Computed values

| compound | symmetry | system | method | remark | result | measured |
|---|---|---|---|---|---|---|
| Sc2Ag3 | I4/mmm, no. 139 | - | SevenNet-0 (machine-learned potential) | - | lowest optical phonon at the zone centre (negative if imaginary) 66.23 cm⁻¹ | - |
| Ta2Tl | I4/mmm, no. 139 | - | HSE06 hybrid DFT | without LO-TO splitting | highest zone-center phonon frequency 159 cm-1 | - |
| ceria (CeO2) | Fm-3m, no. 225 | -0.75% uniaxial strain parallel to [001] | DFT (PBEsol) | - | theoretical band gap 1.96 eV | unstrained CeO2 (cubic, Fm-3m): band gap = 3.2 eV |
| Cs3Rb2AuSb2 | R-3m, no. 166 | - | DFT (PBEsol) | - | volume 41.5 Å³/atom | - |